Relaxed structures from a DFT study of Ta(NMe2)5 adsorbed on hydroxylated wurtzite ZnO(0001), with 5.6 bridging OH per nm²

They can include metastable forms and reference structures, such as a clean host or a free molecule. Learned potentials proposed many of the starting structures, and made any amorphous part.

A slab (C10H42N5O54TaZn48), relaxed in r2SCAN+rVV10 with the first 54 atoms held:
160
Lattice="11.174 0 0 -5.587 9.677 0 0 0 36" pbc="T T F"
H 0.863 1.576 5
H 6.45 1.576 5
H 0.863 4.802 5
H 6.45 4.801 5
H 0.863 8.027 5
H 6.45 8.027 5
O 0.86 1.577 5.964
O 6.447 1.577 5.964
O 3.672 3.197 5.997
O 9.259 3.197 5.997
O 0.86 4.803 5.964
O 6.447 4.803 5.964
O -1.915 6.423 5.997
O 3.672 6.423 5.997
O 0.86 8.028 5.964
O 6.447 8.029 5.964
O -1.915 9.648 5.997
O 3.672 9.649 5.997
Zn 4.475 1.585 6.592
Zn 10.062 1.585 6.592
Zn 1.898 3.19 6.626
Zn 7.486 3.19 6.626
Zn -1.112 4.81 6.592
Zn 4.475 4.81 6.592
Zn -3.688 6.416 6.626
Zn 1.899 6.416 6.626
Zn -1.112 8.036 6.592
Zn 4.475 8.036 6.592
Zn -3.688 9.642 6.626
Zn 1.898 9.642 6.626
O 4.606 1.587 8.586
O 10.193 1.587 8.586
O 1.752 3.179 8.559
O 7.339 3.179 8.559
O -0.981 4.812 8.586
O 4.606 4.812 8.586
O 1.752 6.405 8.559
O 7.339 6.405 8.559
O -0.981 8.038 8.586
O 4.606 8.038 8.586
O -3.836 9.63 8.559
O 1.752 9.63 8.559
Zn 3.638 3.2 9.166
Zn 9.225 3.2 9.166
Zn -1.949 6.425 9.166
Zn 3.638 6.425 9.166
Zn -1.949 9.651 9.166
Zn 3.638 9.651 9.166
Zn 0.864 1.565 9.272
Zn 6.451 1.565 9.272
Zn 0.864 4.791 9.272
Zn 6.451 4.79 9.272
Zn 0.864 8.016 9.272
Zn 6.451 8.016 9.272
O 9.213 0 11.138
O 3.607 3.219 11.136
O -1.947 6.404 11.121
O 3.577 6.452 11.127
O -1.986 9.607 11.147
O 6.419 1.605 11.186
O 9.207 3.152 11.191
O 0.896 4.796 11.229
O 6.416 4.803 11.205
O 0.883 8.021 11.21
O 6.48 8.024 11.221
O 0.877 1.549 11.257
Zn 4.527 1.574 11.699
Zn -1.004 4.804 11.721
Zn 4.562 8.037 11.701
Zn 10.178 1.545 11.846
Zn 4.522 4.857 11.766
Zn 7.399 6.383 11.838
Zn -1.002 8.01 11.775
Zn 1.766 9.67 11.816
Zn 1.799 3.174 11.904
Zn 7.325 3.197 11.874
Zn 1.782 6.426 11.965
Zn -3.784 9.619 11.966
O 4.457 1.574 13.625
O 4.617 8.122 13.628
O 7.325 0.153 13.738
O -0.992 4.752 13.675
O 4.44 4.96 13.7
O -0.937 7.942 13.711
O 7.44 6.307 13.785
O 10.202 1.532 13.904
O 1.834 3.148 13.901
O 7.314 3.233 13.851
O 1.73 6.422 13.941
O -3.76 9.556 13.988
Zn 9.205 3.173 14.079
Zn 3.747 3.25 14.302
Zn 6.412 7.875 14.342
Zn -1.792 9.568 14.348
Zn 3.563 9.588 14.341
Zn 0.833 4.76 14.444
Zn -1.887 6.378 14.407
Zn 6.235 1.631 14.534
Zn 6.249 4.839 14.545
Zn 3.669 6.618 14.545
Zn 0.89 1.589 14.647
Zn 0.9 8.189 14.584
O 5.333 3.217 15.658
O 5.549 6.514 15.688
O 2.793 8.218 15.694
O -0.173 9.655 15.682
H 8.348 1.992 16.227
H 9.008 3.676 16.222
O 0.121 4.231 16.244
O -1.381 6.275 16.265
H 3.069 1.824 16.431
H -0.511 5.044 16.362
H -5.037 9.054 16.386
H 2.645 0.092 16.455
H 10.322 0.47 16.49
H 3.528 4.829 16.493
H 5.202 3.201 16.611
H 5.55 6.584 16.647
H -0.281 9.573 16.634
N 1.007 1.437 16.703
H 1.938 5.624 16.688
H 2.849 8.29 16.651
C 0.141 0.264 16.899
C 2.422 1.077 16.901
C 8.629 2.866 16.856
H -2.091 6.26 16.912
C 2.756 5.14 17.221
H 7.676 3.225 17.282
H 3.239 5.908 17.849
H 2.735 1.02 17.948
N 9.593 2.518 17.861
H 5.568 9.649 17.942
Ta 0.353 3.273 18.027
N 2.284 4.033 18.024
H 8.59 0.694 18.248
H 4.24 3.268 18.336
C 8.966 1.588 18.778
H 0.147 6.918 18.761
C 3.357 3.617 18.901
H -2.4 4.335 19.043
N -0.37 4.888 19.01
H -2.104 6.095 19.009
H 1.383 0.304 19.114
H 8.091 2.038 19.276
H 1.472 5.861 19.302
C -1.747 5.127 19.399
C 0.408 6.055 19.393
H 9.667 1.268 19.546
H 3.71 4.45 19.531
H 3.041 2.805 19.551
N 0.73 2.22 19.753
C 1.21 0.876 20.016
H 0.195 6.339 20.434
H -1.84 5.191 20.494
H 0.49 0.318 20.636
H 2.153 0.895 20.585
H 0.224 3.869 20.976
C 0.584 2.85 21.064
H 1.546 2.861 21.599
H -0.118 2.279 21.692

A slab (C10H42N5O54TaZn48), relaxed in r2SCAN+rVV10 with the first 54 atoms held:
160
Lattice="11.174 0 0 -5.587 9.677 0 0 0 36" pbc="T T F"
H 0.863 1.576 5
H 6.45 1.576 5
H 0.863 4.802 5
H 6.45 4.801 5
H 0.863 8.027 5
H 6.45 8.027 5
O 0.86 1.577 5.964
O 6.447 1.577 5.964
O 3.672 3.197 5.997
O 9.259 3.197 5.997
O 0.86 4.803 5.964
O 6.447 4.803 5.964
O -1.915 6.423 5.997
O 3.672 6.423 5.997
O 0.86 8.028 5.964
O 6.447 8.029 5.964
O -1.915 9.648 5.997
O 3.672 9.649 5.997
Zn 4.475 1.585 6.592
Zn 10.062 1.585 6.592
Zn 1.898 3.19 6.626
Zn 7.486 3.19 6.626
Zn -1.112 4.81 6.592
Zn 4.475 4.81 6.592
Zn -3.688 6.416 6.626
Zn 1.899 6.416 6.626
Zn -1.112 8.036 6.592
Zn 4.475 8.036 6.592
Zn -3.688 9.642 6.626
Zn 1.898 9.642 6.626
O 4.606 1.587 8.586
O 10.193 1.587 8.586
O 1.752 3.179 8.559
O 7.339 3.179 8.559
O -0.981 4.812 8.586
O 4.606 4.812 8.586
O 1.752 6.405 8.559
O 7.339 6.405 8.559
O -0.981 8.038 8.586
O 4.606 8.038 8.586
O -3.836 9.63 8.559
O 1.752 9.63 8.559
Zn 3.638 3.2 9.166
Zn 9.225 3.2 9.166
Zn -1.949 6.425 9.166
Zn 3.638 6.425 9.166
Zn -1.949 9.651 9.166
Zn 3.638 9.651 9.166
Zn 0.864 1.565 9.272
Zn 6.451 1.565 9.272
Zn 0.864 4.791 9.272
Zn 6.451 4.79 9.272
Zn 0.864 8.016 9.272
Zn 6.451 8.016 9.272
O 3.628 3.159 11.139
O 9.187 3.229 11.148
O -1.941 6.43 11.123
O 3.578 6.385 11.127
O 3.607 9.616 11.136
O 3.62 0.007 11.189
O 0.832 1.546 11.187
O 0.886 4.804 11.211
O 6.479 4.801 11.22
O 0.895 8.031 11.23
O 6.417 8.023 11.203
O 6.463 1.599 11.257
Zn 10.113 1.584 11.697
Zn 4.563 4.8 11.704
Zn -1.006 8.035 11.725
Zn 4.59 1.612 11.849
Zn 1.77 3.155 11.815
Zn -0.999 4.824 11.775
Zn 7.401 6.442 11.834
Zn 4.523 7.98 11.768
Zn -3.848 9.627 11.871
Zn 1.799 9.651 11.906
Zn 7.386 3.208 11.965
Zn 1.785 6.404 11.962
O 10.043 1.58 13.624
O 4.62 4.713 13.63
O 1.743 2.999 13.74
O -0.927 4.872 13.715
O 4.443 7.875 13.702
O -0.996 8.089 13.679
O -3.723 6.522 13.776
O -3.864 9.596 13.845
O 7.421 0.003 13.902
O 4.612 1.622 13.908
O 1.735 6.409 13.939
O 7.408 3.274 13.986
Zn -1.977 9.663 14.097
Zn 3.571 3.245 14.346
Zn -1.803 3.255 14.342
Zn 6.417 4.964 14.345
Zn 3.748 9.58 14.305
Zn -1.874 6.451 14.397
Zn 0.83 8.069 14.448
Zn 0.647 1.525 14.524
Zn 6.258 7.988 14.545
Zn 6.473 1.561 14.649
Zn 0.918 4.642 14.569
Zn 3.674 6.219 14.55
O -0.186 3.203 15.7
O 2.794 4.614 15.696
O 5.544 6.327 15.679
O 5.338 9.632 15.659
H 2.733 1.072 16.197
O -1.482 6.605 16.278
O 0.139 8.579 16.255
H -2.174 9.067 16.256
H 8.66 1.286 16.403
H 8.264 3.025 16.439
H 6.189 3.779 16.394
H -0.487 7.771 16.376
H 4.766 2.713 16.516
H 3.566 8.075 16.524
H -1.163 5.777 16.65
H 5.622 6.272 16.636
H 5.215 9.638 16.613
N 6.608 1.709 16.7
H -0.243 3.126 16.657
H 2.862 4.544 16.653
H 1.991 7.248 16.674
C 3.035 0.226 16.855
C 8.03 2.042 16.882
C 5.769 2.899 16.911
C 2.79 7.734 17.233
H -3.492 9.547 17.308
N 4.002 0.636 17.833
H 3.28 6.96 17.848
H 8.359 2.09 17.926
H 5.634 3.191 17.957
Ta 0.344 9.558 18.041
H 2.984 2.469 18.126
N 2.282 8.81 18.055
H 4.216 9.618 18.401
C 3.371 1.608 18.702
H 0.051 5.897 18.724
H -2.21 6.919 18.718
N -0.39 7.946 19.008
C 3.338 9.23 18.951
H 7.095 2.793 19.117
H 2.501 1.178 19.227
H 1.432 6.913 19.201
H -2.373 8.611 19.222
C 0.367 6.754 19.343
H 4.072 1.977 19.448
C -1.783 7.708 19.352
H 8.582 0.337 19.622
H 3.709 8.389 19.56
N 6.261 0.95 19.761
C 6.799 2.273 20.019
H 0.192 6.464 20.389
H -1.867 7.382 20.4
H 6.062 2.903 20.542
H 7.679 2.22 20.678
H -0.038 9.06 20.988
C 5.977 0.375 21.076
H 5.28 1.017 21.635
H 6.897 0.311 21.677

A slab (C10H42N5O54TaZn48), relaxed in r2SCAN+rVV10 with the first 54 atoms held:
160
Lattice="11.174 0 0 -5.587 9.677 0 0 0 36" pbc="T T F"
H 0.863 1.576 5
H 6.45 1.576 5
H 0.863 4.802 5
H 6.45 4.801 5
H 0.863 8.027 5
H 6.45 8.027 5
O 0.86 1.577 5.964
O 6.447 1.577 5.964
O 3.672 3.197 5.997
O 9.259 3.197 5.997
O 0.86 4.803 5.964
O 6.447 4.803 5.964
O -1.915 6.423 5.997
O 3.672 6.423 5.997
O 0.86 8.028 5.964
O 6.447 8.029 5.964
O -1.915 9.648 5.997
O 3.672 9.649 5.997
Zn 4.475 1.585 6.592
Zn 10.062 1.585 6.592
Zn 1.898 3.19 6.626
Zn 7.486 3.19 6.626
Zn -1.112 4.81 6.592
Zn 4.475 4.81 6.592
Zn -3.688 6.416 6.626
Zn 1.899 6.416 6.626
Zn -1.112 8.036 6.592
Zn 4.475 8.036 6.592
Zn -3.688 9.642 6.626
Zn 1.898 9.642 6.626
O 4.606 1.587 8.586
O 10.193 1.587 8.586
O 1.752 3.179 8.559
O 7.339 3.179 8.559
O -0.981 4.812 8.586
O 4.606 4.812 8.586
O 1.752 6.405 8.559
O 7.339 6.405 8.559
O -0.981 8.038 8.586
O 4.606 8.038 8.586
O -3.836 9.63 8.559
O 1.752 9.63 8.559
Zn 3.638 3.2 9.166
Zn 9.225 3.2 9.166
Zn -1.949 6.425 9.166
Zn 3.638 6.425 9.166
Zn -1.949 9.651 9.166
Zn 3.638 9.651 9.166
Zn 0.864 1.565 9.272
Zn 6.451 1.565 9.272
Zn 0.864 4.791 9.272
Zn 6.451 4.79 9.272
Zn 0.864 8.016 9.272
Zn 6.451 8.016 9.272
O 3.626 3.159 11.138
O 9.188 3.229 11.147
O -1.946 6.431 11.121
O 3.577 6.383 11.127
O 3.608 9.616 11.136
O 3.62 0.006 11.191
O 0.832 1.545 11.186
O 0.884 4.804 11.21
O 6.48 4.801 11.221
O 0.896 8.03 11.229
O 6.416 8.022 11.205
O 6.464 1.6 11.257
Zn 10.114 1.585 11.699
Zn 4.563 4.799 11.702
Zn -1.004 8.031 11.722
Zn 4.591 1.614 11.846
Zn 1.767 3.155 11.817
Zn -1.001 4.826 11.774
Zn 7.4 6.442 11.839
Zn 4.522 7.979 11.767
Zn -3.85 9.628 11.872
Zn 1.799 9.651 11.903
Zn 7.39 3.207 11.967
Zn 1.783 6.4 11.964
O 10.044 1.581 13.625
O 4.618 4.709 13.628
O 1.739 2.998 13.739
O -0.936 4.889 13.71
O 4.44 7.872 13.701
O -0.991 8.081 13.676
O -3.733 6.521 13.786
O -3.861 9.595 13.848
O 7.422 0.003 13.9
O 4.614 1.622 13.904
O 1.732 6.405 13.941
O 7.414 3.272 13.989
Zn -1.971 9.66 14.077
Zn 3.564 3.243 14.343
Zn -1.792 3.264 14.348
Zn 6.412 4.954 14.343
Zn 3.748 9.582 14.301
Zn -1.885 6.453 14.408
Zn 0.835 8.068 14.442
Zn 0.648 1.521 14.534
Zn 3.67 6.213 14.546
Zn 6.25 7.99 14.545
Zn 6.476 1.562 14.647
Zn 0.9 4.64 14.584
O -0.173 3.178 15.682
O 2.795 4.612 15.696
O 5.549 6.316 15.689
O 5.336 9.617 15.659
H 2.757 1.122 16.215
O 0.135 8.581 16.248
H -2.155 9.12 16.217
O -1.379 6.542 16.266
H 8.656 1.311 16.411
H 6.148 3.768 16.395
H -0.498 7.77 16.366
H 4.742 2.681 16.506
H 8.239 3.045 16.454
H 3.553 8.025 16.505
H -0.283 3.265 16.633
H 5.55 6.247 16.648
H 5.205 9.64 16.611
N 6.598 1.705 16.703
H 2.85 4.539 16.653
H 1.968 7.217 16.679
C 3.046 0.253 16.847
C 8.016 2.058 16.892
C 5.738 2.882 16.908
H -2.092 6.567 16.909
C 2.777 7.702 17.224
H -3.491 9.564 17.273
H 3.261 6.93 17.848
N 4.005 0.615 17.851
H 8.339 2.103 17.937
H 5.588 3.171 17.954
N 2.29 8.796 18.035
Ta 0.355 9.546 18.03
H 2.993 2.438 18.214
H 4.237 9.578 18.366
C 3.372 1.553 18.756
H 0.147 5.897 18.767
C 3.354 9.214 18.922
H -2.101 6.726 18.994
N -0.365 7.929 19.011
H 7.028 2.816 19.111
H -2.393 8.485 19.055
H 2.497 1.105 19.256
H 1.48 6.956 19.289
C 0.416 6.763 19.392
C -1.741 7.686 19.397
H 4.07 1.885 19.522
H 3.711 8.377 19.544
H 8.612 0.337 19.58
N 6.297 0.93 19.754
C 6.8 2.266 20.015
H 0.213 6.485 20.437
H -1.833 7.605 20.492
H 7.716 2.232 20.625
H 6.07 2.855 20.592
H 0.114 8.992 20.983
C 6.094 0.323 21.069
H 7.04 0.285 21.63
H 5.397 0.926 21.67

A slab (C10H42N5O54TaZn48), relaxed in r2SCAN+rVV10 with the first 54 atoms held:
160
Lattice="11.174 0 0 -5.587 9.677 0 0 0 36" pbc="T T F"
H 0.863 1.576 5
H 6.45 1.576 5
H 0.863 4.802 5
H 6.45 4.801 5
H 0.863 8.027 5
H 6.45 8.027 5
O 0.86 1.577 5.964
O 6.447 1.577 5.964
O 3.672 3.197 5.997
O 9.259 3.197 5.997
O 0.86 4.803 5.964
O 6.447 4.803 5.964
O -1.915 6.423 5.997
O 3.672 6.423 5.997
O 0.86 8.028 5.964
O 6.447 8.029 5.964
O -1.915 9.648 5.997
O 3.672 9.649 5.997
Zn 4.475 1.585 6.592
Zn 10.062 1.585 6.592
Zn 1.898 3.19 6.626
Zn 7.486 3.19 6.626
Zn -1.112 4.81 6.592
Zn 4.475 4.81 6.592
Zn -3.688 6.416 6.626
Zn 1.899 6.416 6.626
Zn -1.112 8.036 6.592
Zn 4.475 8.036 6.592
Zn -3.688 9.642 6.626
Zn 1.898 9.642 6.626
O 4.606 1.587 8.586
O 10.193 1.587 8.586
O 1.752 3.179 8.559
O 7.339 3.179 8.559
O -0.981 4.812 8.586
O 4.606 4.812 8.586
O 1.752 6.405 8.559
O 7.339 6.405 8.559
O -0.981 8.038 8.586
O 4.606 8.038 8.586
O -3.836 9.63 8.559
O 1.752 9.63 8.559
Zn 3.638 3.2 9.166
Zn 9.225 3.2 9.166
Zn -1.949 6.425 9.166
Zn 3.638 6.425 9.166
Zn -1.949 9.651 9.166
Zn 3.638 9.651 9.166
Zn 0.864 1.565 9.272
Zn 6.451 1.565 9.272
Zn 0.864 4.791 9.272
Zn 6.451 4.79 9.272
Zn 0.864 8.016 9.272
Zn 6.451 8.016 9.272
O 3.605 3.178 11.112
O -1.998 6.418 11.149
O 3.603 6.405 11.136
O -1.983 9.627 11.109
O 3.644 9.675 11.136
O 0.898 1.537 11.212
O 6.461 1.575 11.198
O 9.206 3.198 11.18
O 6.421 4.812 11.223
O 6.461 7.975 11.204
O 0.872 8.075 11.24
O 0.875 4.822 11.268
Zn 4.55 1.56 11.716
Zn -1.043 4.841 11.748
Zn 4.569 8.028 11.699
Zn 10.202 1.582 11.769
Zn 4.526 4.774 11.785
Zn -1.054 8.04 11.766
Zn 7.418 0.016 11.903
Zn 1.813 3.14 11.887
Zn 7.319 3.198 11.867
Zn 1.804 6.478 11.877
Zn -3.786 9.575 11.898
Zn 7.359 6.392 11.973
O 4.566 1.52 13.613
O 4.502 8.027 13.62
O -0.885 1.672 13.747
O 4.386 4.713 13.712
O -1.057 8.017 13.695
O 7.335 3.199 13.842
O -1.02 4.838 13.774
O -3.795 9.423 13.826
O 7.521 0.101 13.885
O 1.74 3.166 13.851
O 7.343 6.313 13.949
O 1.766 6.553 13.942
Zn 9.206 3.195 14.055
Zn 0.878 4.843 14.098
Zn 9.407 0.016 14.369
Zn 3.705 6.415 14.352
Zn 0.776 8.24 14.359
Zn 3.666 0.004 14.49
Zn 3.649 3.013 14.535
Zn -1.96 6.451 14.482
Zn 0.956 1.39 14.611
Zn 6.286 1.597 14.563
Zn 6.187 4.757 14.6
Zn 6.261 7.942 14.565
O 2.704 1.494 15.724
O 5.415 3.145 15.722
O 5.245 6.426 15.716
O -0.114 9.543 15.692
O 5.341 9.64 15.722
H 0.243 4.439 16.148
H 7.98 4.412 16.105
H 1.992 4.902 16.232
O -1.063 6.716 16.243
H -0.768 7.636 16.166
H -1.503 2.875 16.593
H -0.032 9.431 16.647
H 2.773 1.414 16.679
H 5.368 3.116 16.681
H 5.133 6.46 16.671
H 5.236 9.621 16.677
C 1.143 4.425 16.779
H 1.439 3.371 16.901
H 1.886 7.174 17.088
H -3.754 8.142 17.127
C 7.958 4.755 17.166
H 7.638 5.795 17.173
H -2.149 8.885 17.233
H 1.933 8.944 17.216
C -1.551 3.205 17.663
H 7.184 4.138 17.651
N -1.929 4.585 17.78
C 1.729 8.012 17.772
C -2.963 8.473 17.832
N 0.868 5.096 18.009
H 8.888 2.537 18.139
H -0.571 3.016 18.1
N 0.385 7.986 18.322
H 2.924 5.378 18.43
Ta -0.819 6.255 18.357
H -3.402 9.299 18.417
H 5.954 0.434 18.482
H 2.499 7.951 18.559
N -2.505 7.406 18.683
C 2.005 4.983 18.895
H 6.706 6.761 19.138
C 0.156 9.203 19.078
H 2.212 3.931 19.154
H -0.879 9.256 19.416
C -3.535 7.067 19.642
H 1.827 5.537 19.817
H 0.81 9.272 19.963
H -0.614 3.767 20.078
N -0.715 5.85 20.325
H -3.214 6.24 20.274
H -3.792 7.924 20.284
C -0.688 4.51 20.87
H -0.858 7.829 21.009
C -0.703 6.824 21.394
H -1.597 4.297 21.454
H 0.169 4.375 21.547
H 0.251 6.807 21.943
H -1.498 6.617 22.126
